| Compound | Space group | Case | Functional | Formation energy from the elements [eV/atom] |
|---|---|---|---|---|
| ordered Sr0.5Ca0.5P2O6 | No. 5 | - | HSE06 | -2.6 |
| C4O2N4S2 | No. 12 | - | PBE+D3 | 0.0 |
| Li2ThGe2 | No. 129 | no spin | r²SCAN | -0.6 |
| Ni9H | No. 139 | - | r²SCAN | 0.0 |
| Er2Rh5Zn3 | No. 166 | - | r²SCAN | -0.7 |
| FeTcF7 | No. 2 | - | r²SCAN+U | -2.4 |
| Pb(BF4)2 | C2 | - | r²SCAN | -3.0 |
| LiCaSb | No. 62 | - | PBE | -1.0 |
| Li4Rh2GaPb | No. 122 | - | PBE | -0.4 |
| Ga4SeS5 | Pmm2 | - | r²SCAN+rVV10 | -0.8 |
| PbSnTeSe | No. 160 | - | r²SCAN+rVV10 | -0.5 |
| Mg6CdPb3 | No. 164 | - | r²SCAN | -0.1 |